According to DFT-PBEsol, InGa2AsP2 (Cc) has a bulk modulus of 73 GPa. At the MACE-MPA-0 (machine-learned potential) level, ordered LiMgAs0.75P0.25 (No. 215) shows a bulk modulus of 56 GPa. At the SevenNet-l3i5+D3(BJ) (machine-learned potential) level, ordered Hf0.6Zr0.4S2 (No. 12) shows a bulk modulus of 44 GPa. At the PET-OMat-S (machine-learned potential) level, Ca4Sb2Se (No. 187) shows a bulk modulus of 33 GPa. At the SevenNet-l3i5 (machine-learned potential) level, ordered Ta0.5Nb0.5WMo (No. 38) shows a bulk modulus of 255 GPa. According to Stillinger-Weber (force field), Cd3Hg3Se2STe3 (Cm) has a bulk modulus of 48 GPa. At the DFT-PBEsol level, Sr2SnTiO6 (No. 123) shows a bulk modulus of 170 GPa. According to MACE-MPA-0 (machine-learned potential), Li3GaIn2O6 (C2/m) has a bulk modulus of 94 GPa.